First-principles data

Crystal  Space group  System  Functional  Result
paraelectric SbSI  Pnma  Si substituting for Sb, 1 in 8  r2SCAN+D3(BJ)  a-axis lattice constant 8.665 Å; length of lattice vector b 4.065 Å; lattice parameter c 10.28 Å; average nearest-neighbor distance at the 3-coordinate dopant site 2.181 Å; per-atom volume change ΔV/V0 0.112 %
ordered In₀.₅Ga₀.₅Se₀.₅Te₀.₅  R3m  -  r2SCAN+D3(BJ)  a-axis lattice constant 4.047 Å; lattice parameter c 25.36 Å; ρ_calc 5.417 g/cm^3; average nearest-neighbor distance ⟨dNN⟩ 2.632 Å; average interlayer distance d 8.454 Å
Pt₂SnS₆  -  Se atom occupying a S lattice site (next to 1 Pt and 2 Sn) in a sheet, 1-in-18 replacement  DFT (r2SCAN)  a-axis lattice constant 3.592 Å; length of lattice vector b 18.57 Å; distance between the outermost atomic planes 3.000 Å; average nearest-neighbor distance at the 3-coordinate dopant site 2.621 Å; areal strain based on area per atom 0.436 %
soda ash  C2/m  B atom occupying a C lattice site, x_B = 12.5%  DFT (r2SCAN)  a-axis lattice constant 8.827 Å; length of lattice vector b 5.300 Å; lattice parameter c 5.951 Å; average nearest-neighbor distance at the 3-coordinate dopant site 1.354 Å; per-atom volume change ΔV/V0 0.581 %